Simulation summary

r2SCAN predicts that stage-1 LiC6 (r2SCAN structure) has a ρλ along the a axis at constant λ of 9.39 ×10⁻¹⁶ Ω m², a c-axis ρ₀λ figure of merit in the constant-mean-free-path approximation of 40.5 ×10⁻¹⁶ Ω m² and a ρλ (constant λ, from direction-averaged σ) of 12.6 ×10⁻¹⁶ Ω m².

PBEsol gives fluorite-type nickel disilicide (remark: not checked against measurements) a ρλ at constant λ of 12.9 ×10⁻¹⁶ Ω m².

HSE06 gives Sr2GeN2 (space group Cmce) (r2SCAN structure, axes a < b < c) (remark: its Fermi surface is small, so slight doping could change this greatly; this method found a gap on its coarse mesh, which may be false) a ρλ along the a axis at constant λ of 329 ×10⁻¹⁶ Ω m², a ρ₀λ product along b (constant mean free path approximation) of 3070 ×10⁻¹⁶ Ω m², a c-axis ρ₀λ figure of merit in the constant-mean-free-path approximation of 911 ×10⁻¹⁶ Ω m² and a ρλ (constant λ, from direction-averaged σ) of 673 ×10⁻¹⁶ Ω m².

HSE06 gives delta-Ni3Sb (with the a axis shorter than b) (remark: not checked against measurements; this method has a lower state, which isn't used) a ρλ along the a axis at constant λ of 6.73 ×10⁻¹⁶ Ω m², a ρ₀λ product along b (constant mean free path approximation) of 11.4 ×10⁻¹⁶ Ω m², a c-axis ρ₀λ figure of merit in the constant-mean-free-path approximation of 8.51 ×10⁻¹⁶ Ω m² and a directionally averaged resistivity–mean free path product, constant-λ approximation of 8.47 ×10⁻¹⁶ Ω m².

r2SCAN gives Rh2Al9 (space group P2_1/c) (r2SCAN structure, axes a < b < c) a ρλ (constant λ, from direction-averaged σ) of 25.7 ×10⁻¹⁶ Ω m².

r2SCAN predicts that Y2Ni12P7 (space group P-6) (r2SCAN structure) has a ρλ along the a axis at constant λ of 56.7 ×10⁻¹⁶ Ω m², a c-axis ρ₀λ figure of merit in the constant-mean-free-path approximation of 13.8 ×10⁻¹⁶ Ω m² and a ρλ (constant λ, from direction-averaged σ) of 27.8 ×10⁻¹⁶ Ω m².

r²SCAN + spin-orbit coupling gives La3B2N4 (space group Immm) (r2SCAN structure, axes a < b < c) a ρλ along the a axis at constant λ of 32.8 ×10⁻¹⁶ Ω m², a ρ₀λ product along b (constant mean free path approximation) of 42.7 ×10⁻¹⁶ Ω m², a c-axis ρ₀λ figure of merit in the constant-mean-free-path approximation of 76.3 ×10⁻¹⁶ Ω m² and a ρλ (constant λ, from direction-averaged σ) of 44.8 ×10⁻¹⁶ Ω m².

LAK gives BaRu2P2 (space group I4/mmm) (r2SCAN structure) a ρλ along the a axis at constant λ of 19.6 ×10⁻¹⁶ Ω m², a c-axis ρ₀λ figure of merit in the constant-mean-free-path approximation of 40.2 ×10⁻¹⁶ Ω m² and a ρλ (constant λ, from direction-averaged σ) of 23.6 ×10⁻¹⁶ Ω m².

PBEsol gives Ti2GaN (space group P63/mmc) (r2SCAN structure) a ρλ along the a axis at constant λ of 17.1 ×10⁻¹⁶ Ω m², a c-axis ρ₀λ figure of merit in the constant-mean-free-path approximation of 14.3 ×10⁻¹⁶ Ω m² and a ρλ (constant λ, from direction-averaged σ) of 16.1 ×10⁻¹⁶ Ω m².

TASK predicts that Ta3Be2 (space group P4/mbm) (remark: not checked against measurements) has a ρλ along the a axis at constant λ of 12.0 ×10⁻¹⁶ Ω m², a c-axis ρ₀λ figure of merit in the constant-mean-free-path approximation of 6.75 ×10⁻¹⁶ Ω m² and a directionally averaged resistivity–mean free path product, constant-λ approximation of 9.52 ×10⁻¹⁶ Ω m².

HSE06 gives Y3Cu4Si4 (space group Immm) (r2SCAN structure, axes a < b < c) a ρλ along the a axis at constant λ of 21.4 ×10⁻¹⁶ Ω m², a ρ₀λ product along b (constant mean free path approximation) of 31.8 ×10⁻¹⁶ Ω m², a c-axis ρ₀λ figure of merit in the constant-mean-free-path approximation of 50.0 ×10⁻¹⁶ Ω m² and a ρλ (constant λ, from direction-averaged σ) of 30.6 ×10⁻¹⁶ Ω m².

LAK predicts that Ni2Ga (space group P63/mmc) (r2SCAN structure) (remark: the lattice has imaginary phonons at 295 K in one or more functionals) has a ρλ along the a axis at constant λ of 9.41 ×10⁻¹⁶ Ω m², a c-axis ρ₀λ figure of merit in the constant-mean-free-path approximation of 23.3 ×10⁻¹⁶ Ω m² and a ρλ (constant λ, from direction-averaged σ) of 11.7 ×10⁻¹⁶ Ω m².